When SrPbP in P4/nmm is calculated with N12, the cell volume per atom is 29.3 Å³/atom.
We ran EAM (force field) on A15 Ta3Pt and found that its cell volume per atom is 18.1 Å³/atom.
When SrPdSb in P63/mmc is calculated with BEEF-vdW, the mean density of states in a window of roughly ±0.2 eV centred on E_F is 0.871 states/eV per atom.
We ran hybrid DFT (HSE06) on TaCu2Al in P4/mmm and found that its cell volume per atom is 14.3 Å³/atom.
We ran DFT (r2SCAN) on ordered NbW0.5Mo0.5 in P4/mmm and found that its calculated VBM–CBM gap is 0.00 eV.
We ran EV93 on ordered Hf0.2Ti0.8S2 in C2/m (-1.6% equibiaxial strain in (001)) and found that its calculated direct band gap is 0.251 eV.
When Pt5Ga in P-62m is calculated with hybrid DFT (HSE06), the cell volume per atom is 15.1 Å³/atom.
We ran AM05 on triiron silicide in Fm-3m (remark: without LO-TO splitting) and found that its highest optical phonon frequency at Γ is 359 cm⁻¹.
We ran vdW-DF2 on ordered GeS0.4Se0.6 in I4/mmm and found that its m_h* (harmonic average over directions) is 0.119 m_0.
When Mo2BSi in P63/mmc is calculated with PET-OMat-S (machine-learned potential), the cell volume per atom is 13.2 Å³/atom.
We ran DFT (LDA) on CaPbTeBr2 in P2/m (remark: doubtful: it includes the strain energy of another functional's geometry) and found that its ΔH_f is -1.44 eV/atom.
When V4CrFe in P4/mmm (+2% equibiaxial strain in (001)) is calculated with DFT-PBEsol, the cell volume per atom is 12.3 Å³/atom.
When LiCu2SbS4 in I-42m is calculated with DFT-PBEsol, the cell volume per atom is 19.7 Å³/atom.
When silver thiogallate in C2/m is calculated with evGW0@r²SCAN, the calculated VBM–CBM gap is 1.84 eV. When AgGaS2 (I-42d) is measured, the band gap is 2.7 eV (300 K, thermal gap).
We ran PET-OMat-S (machine-learned potential) on Ti3Pt2Au in P4/mmm and found that its ΔH_f is -0.68 eV/atom.
When Hf4CN in Cmmm is calculated with SevenNet-0 (machine-learned potential), the cell volume per atom is 16.0 Å³/atom.